First-principles data

monoclinic Zr2VN2 [C2/m, #12] / PBEsol+DMFT / largest paramagnetic-state d-shell local moment at long times: 0.231 μB / highest instantaneous on-site magnetic moment of the d electrons: 1.788 μB / quasiparticle mass enhancement: 1.205
Mo3VS6Se2 [P3m1], neutral S vacancy (site 3 of 6), 36-atom cell / PBEsol+DMFT / largest paramagnetic-state d-shell local moment at long times: 0.521 μB / highest instantaneous on-site magnetic moment of the d electrons: 1.831 μB
monoclinic Li2CrCl4 [C2/c, #15], neutral oxygen interstitial defect, 28-atom simulation cell / PBEsol+DMFT (remark: not the ground state) / largest paramagnetic-state d-shell local moment at long times: 3.967 μB / highest instantaneous on-site magnetic moment of the d electrons: 4.023 μB
CrAl12, (001) film, about 8 Å thick, with Ga for the outermost Al / PBEsol+DMFT / largest paramagnetic-state d-shell local moment at long times: 0.921 μB / highest instantaneous on-site magnetic moment of the d electrons: 2.217 μB / quasiparticle mass enhancement: 1.330
orthorhombic nickel orthovanadate [Cmce, #64], molybdenum-on-vanadium substitution, site fraction 1/4 / PBEsol+DMFT / largest paramagnetic-state d-shell local moment at long times: 1.834 μB / highest instantaneous on-site magnetic moment of the d electrons: 1.885 μB
ilmenite-type zinc metagermanate, cobalt-on-zinc substitution, site fraction 1/8 / PBEsol+DMFT / largest paramagnetic-state d-shell local moment at long times: 2.879 μB / highest instantaneous on-site magnetic moment of the d electrons: 2.901 μB
rhombohedral K4FeOsRu2O12 [R3m, #160] / PBEsol+DMFT / largest paramagnetic-state d-shell local moment at long times: 4.560 μB / highest instantaneous on-site magnetic moment of the d electrons: 4.606 μB
HNiOCl [R3m], (010) surface, 8.1 Å film / PBEsol+DMFT / largest paramagnetic-state d-shell local moment at long times: 1.878 μB / highest instantaneous on-site magnetic moment of the d electrons: 1.911 μB
6H-perovskite NaBa3Ru2O9 / PBEsol+DMFT (remark: not the ground state) / largest paramagnetic-state d-shell local moment at long times: 1.699 μB / highest instantaneous on-site magnetic moment of the d electrons: 2.250 μB
cubic perovskite BaNbO3, rubidium-on-barium substitution, site fraction 1/8 / PBEsol+DMFT / largest paramagnetic-state d-shell local moment at long times: 0.134 μB / highest instantaneous on-site magnetic moment of the d electrons: 1.468 μB
tetragonal Hf5Mn4Ga [P4/mmm, #123] / PBEsol+DMFT / largest paramagnetic-state d-shell local moment at long times: 1.425 μB / highest instantaneous on-site magnetic moment of the d electrons: 2.382 μB / quasiparticle mass enhancement: 1.989
triclinic Sr3LaTa2Fe2O12 [P1, #1], fluorine-on-oxygen substitution (site 3 of 12), with 8.33% fluorine / PBEsol+DMFT / largest paramagnetic-state d-shell local moment at long times: 3.836 μB / highest instantaneous on-site magnetic moment of the d electrons: 3.860 μB
orthorhombic Ba4MnTaO8 [Cmmm, #65], neutral hydrogen interstitial defect, 28-atom simulation cell / PBEsol+DMFT / largest paramagnetic-state d-shell local moment at long times: 4.778 μB / highest instantaneous on-site magnetic moment of the d electrons: 4.801 μB
chi-WCo3, manganese-on-tungsten substitution, site fraction 1/6 / PBEsol+DMFT / largest paramagnetic-state d-shell local moment at long times: 1.963 μB / highest instantaneous on-site magnetic moment of the d electrons: 2.717 μB
tetragonal Ca2Ru2O7 [I41/amd, #141] / PBEsol+DMFT / largest paramagnetic-state d-shell local moment at long times: 1.665 μB / highest instantaneous on-site magnetic moment of the d electrons: 2.229 μB
L10 NiFe [P4/mmm, #123] / PBEsol+DMFT / largest paramagnetic-state d-shell local moment at long times: 2.087 μB / highest instantaneous on-site magnetic moment of the d electrons: 2.505 μB
tetragonal Fe3Ni3Pt [I4mm, #107] / PBEsol+DMFT / largest paramagnetic-state d-shell local moment at long times: 2.486 μB / highest instantaneous on-site magnetic moment of the d electrons: 2.718 μB
WC-type niobium nitride, lithium-on-niobium substitution, site fraction 1/18 / PBEsol+DMFT / largest paramagnetic-state d-shell local moment at long times: 0.107 μB / highest instantaneous on-site magnetic moment of the d electrons: 1.579 μB
Heusler Co2FeSi, cadmium-on-cobalt substitution, site fraction 1/16 / PBEsol+DMFT / largest paramagnetic-state d-shell local moment at long times: 2.446 μB / highest instantaneous on-site magnetic moment of the d electrons: 2.668 μB
tetragonal TaNbCo3Al3 [P4mm, #99], neutral tantalum-on-niobium antisite, 32-atom simulation cell / PBEsol+DMFT / largest paramagnetic-state d-shell local moment at long times: 0.370 μB / highest instantaneous on-site magnetic moment of the d electrons: 1.744 μB
thortveitite-type scandium pyrogermanate [C2/m, #12], copper-on-germanium substitution, with 16.7% copper / PBEsol+DMFT / largest paramagnetic-state d-shell local moment at long times: 0.344 μB / highest instantaneous on-site magnetic moment of the d electrons: 0.957 μB
cubic TiNb(110) surface [Pm-3m, #221], 4.6 Å thick / PBEsol+DMFT / largest paramagnetic-state d-shell local moment at long times: 0.182 μB / highest instantaneous on-site magnetic moment of the d electrons: 1.814 μB / quasiparticle mass enhancement: 1.179
rhombohedral MoIr3O8 [R-3, #148], chlorine-on-oxygen substitution (next to 3 Ir), site fraction 1/16 / PBEsol+DMFT / largest paramagnetic-state d-shell local moment at long times: 0.539 μB / highest instantaneous on-site magnetic moment of the d electrons: 1.741 μB
φ-Mn3Al10, cobalt-on-manganese substitution, site fraction 1/6 / PBEsol+DMFT / largest paramagnetic-state d-shell local moment at long times: 1.006 μB / highest instantaneous on-site magnetic moment of the d electrons: 2.149 μB
hexagonal tricobalt nitride [P6322, #182] / PBEsol+DMFT / largest paramagnetic-state d-shell local moment at long times: 0.515 μB / highest instantaneous on-site magnetic moment of the d electrons: 1.554 μB
Cs2Co3S4 [C2/m] / PBEsol+DMFT / largest paramagnetic-state d-shell local moment at long times: 2.807 μB / highest instantaneous on-site magnetic moment of the d electrons: 2.845 μB
tetragonal Sr3Nb2O7 [I4/mmm, #139] / PBEsol+DMFT / largest paramagnetic-state d-shell local moment at long times: 0.179 μB / highest instantaneous on-site magnetic moment of the d electrons: 1.492 μB
tetragonal TiAu2 [I4/mmm, #139], magnesium-on-gold substitution, with 25% magnesium / PBEsol+DMFT (remark: doubtful: the cells may differ in a second way, such as a distortion that only some of them made, so their differences needn't come from the stated change) / largest paramagnetic-state d-shell local moment at long times: 0.789 μB / highest instantaneous on-site magnetic moment of the d electrons: 1.846 μB
rhombohedral Fe2Co2Al(0001) surface [R-3m, #166], 4.1 Å thick / PBEsol+DMFT / largest paramagnetic-state d-shell local moment at long times: 2.667 μB / highest instantaneous on-site magnetic moment of the d electrons: 2.825 μB
monoclinic V4Pd4Ag3Au [C2, #5] / PBEsol+DMFT / largest paramagnetic-state d-shell local moment at long times: 1.136 μB / highest instantaneous on-site magnetic moment of the d electrons: 2.323 μB / quasiparticle mass enhancement: 1.923
Ti6Al2O [P-3m1] / PBEsol+DMFT / largest paramagnetic-state d-shell local moment at long times: 0.211 μB / highest instantaneous on-site magnetic moment of the d electrons: 1.650 μB / quasiparticle mass enhancement: 1.287
tetragonal Mg2MnRh3 [P4/mmm, #123], neutral vacancy on the manganese sublattice, 24-atom simulation cell / PBEsol+DMFT / largest paramagnetic-state d-shell local moment at long times: 3.578 μB / highest instantaneous on-site magnetic moment of the d electrons: 3.739 μB